First-principles data

According to r²SCAN with HSE06 band edges, interstitial Cr in Pb2ZrTiO6 (R3m) (remark: a lower state may be missing; less sure for a partly filled d or f shell; the host's gap is unsure) has a double donor level (2+/1+) above E_v of 3.21 eV and a double donor level (2+/1+) below E_c of 0.67 eV.
At the HISS level, the silicon–magnesium complex (SiC–MgSi) in 4H-SiC (P6_3mc) (on the quasi-cubic site of C and the quasi-cubic site of Si, net spin 1 μB at charge +3 and 2 μB at charge +2) (remark: it has rearranged away from the named sites; one charge is never the lowest (negative U); this method missed its lab check) shows a triple donor level (3+/2+) above E_v of 1.48 eV and a triple donor level (3+/2+) below E_c of 2.20 eV.
At the r2SCAN meta-GGA level, W on Ga's site in zinc-blende GaAs (F-43m) (in its lowest form at each charge) (remark: the spin is unsure; one charge would lose its carrier to a band) shows an acceptor level (0/1-) above E_v of 1.07 eV, a linear pressure coefficient of ε(0/-1) − E_VBM of -3 meV/GPa and a ∂(E_CBM − ε(0/-1))/∂P of 114 meV/GPa.
At the DD-RSH-CAM level, a tantalum dopant on an aluminum site (TaAl) in Ga3AlP4 (P-43m) (alloy with ordered site occupancies) (remark: spin-orbit coupling matters here, and is left out; less sure for a partly filled d or f shell; a charge may not be stable) shows an acceptor level (0/1-) above E_v of 2.35 eV and an acceptor level (0/1-) below E_c of 0.02 eV.
At the HSE06 hybrid DFT level, Pd on Y's site in rhombohedral YOF (R-3m) (remark: less sure for a partly filled d or f shell; the host's gap may be too narrow) shows a double acceptor level (1-/2-) above E_v of 4.05 eV, a double acceptor level (1-/2-) below E_c of 2.59 eV, a triple acceptor level (2-/3-) above E_v of 5.08 eV and a triple acceptor level (2-/3-) below E_c of 1.56 eV.
According to r²SCAN+rVV10 + spin-orbit coupling, free-standing 2H-MoSe2 monolayer with Nb at the Se site (remark: such values missed their lab check) has a donor level (1+/0) above E_v of 0.62 eV, a donor level (1+/0) below E_c of 0.84 eV, a charge-state transition energy E(+1/0) on the absolute vacuum scale of -4.86 eV, an acceptor level (0/1-) above E_v of 1.57 eV, an acceptor level (0/1-) below E_c of -0.11 eV and a charge-state transition energy E(0/-1) on the absolute vacuum scale of -3.91 eV.
At the DD-RSH-CAM level, interstitial molybdenum (Mo_{i}) in ZrSiO4 (I4_1/amd) (remark: a lower state may be missing; less sure for a partly filled d or f shell; an unsure finite-size correction; this method missed its lab check) shows a transition level (6+/5+) above E_v of 1.21 eV and a transition level (6+/5+) below E_c of 6.79 eV.
According to r2SCAN meta-GGA, an excess In atom in non-crystalline Zn2SiO4 (averaged over cells with only the lowest-energy site of each counted) (remark: not checked against measurements; a learned potential made the glass; a charge between them is left out, as it didn't stay on the guest) has a transition level (3+/1+) above E_v of 1.75 eV.
At the HSE06 hybrid DFT level, K on Sc's site in cubic Sc2O3 (Ia-3) (on the 8a site with 6 O neighbours at a mean 2.12 Å) (remark: a charge may not be stable; the host's gap may be too narrow) shows a double donor level (2+/1+) above E_v of 0.41 eV, a double donor level (2+/1+) below E_c of 5.31 eV, a donor level (1+/0) above E_v of 0.64 eV, a donor level (1+/0) below E_c of 5.07 eV, an acceptor level (0/1-) above E_v of 0.95 eV and an acceptor level (0/1-) below E_c of 4.77 eV.
At the r²SCAN+rVV10 with HSE06 band edges level, Ni on Ga's site in GaAlSb2 (P-4m2) (an ordered alloy) (remark: spin-orbit coupling matters here, and is left out; less sure for a partly filled d or f shell; this method missed its lab check) shows an acceptor level (0/1-) above E_v of 0.41 eV and an acceptor level (0/1-) below E_c of 0.68 eV.
According to r²SCAN+rVV10, an adatom of Cr on free-standing monolayer 1T-SnS2 (remark: at one charge the adatom has sunk in, nearly as a split interstitial; such values missed their lab check) has a double donor level (2+/1+) above E_v of -0.06 eV, a double donor level (2+/1+) below E_c of 2.02 eV and a charge-state transition energy E(+2/+1) on the absolute vacuum scale of -7.18 eV.
At the r²SCAN with HSE06 band edges level, a manganese dopant on a lithium site (MnLi) in ferroelectric LiNbO3 (R3c) (remark: less sure for a partly filled d or f shell; the host's gap is unsure; this method missed its lab check) shows a triple donor level (3+/2+) above E_v of 2.73 eV, a triple donor level (3+/2+) below E_c of 2.31 eV, a double donor level (2+/1+) above E_v of 2.97 eV, a double donor level (2+/1+) below E_c of 2.06 eV, a donor level (1+/0) above E_v of 4.71 eV and a donor level (1+/0) below E_c of 0.32 eV.